Simulation summary

Ru in P63/mmc, adsorbed atomic H on the (0001) surface, unreconstructed, with the B step (close-packed, with a triangular microfacet), on the vicinal (01-19) surface with terraces 10.5 Å wide on average, between A and B steps in turn, one H per 8.1 Å of step, with H at the step, bonded to 2 Ru of the step's edge and 1 Ru of the step's foot by GGA-PBEsol → height above the unrelaxed step edge -0.22 Å, offset from the unrelaxed step edge towards the lower terrace 1.14 Å, shortest H-Ru distance 1.88 Å
copper in #225, Ag impurity on the (100) surface, unreconstructed, with the step along [011], on the vicinal (9 -1 1) surface with terraces 11.4 Å wide, one Ag per 7.6 Å of step, with Ag attached to the step as an adatom by GGA-PBEsol → height above the unrelaxed step edge 0.12 Å, offset from the unrelaxed step edge towards the lower terrace 2.51 Å, shortest Ag-Cu distance 2.57 Å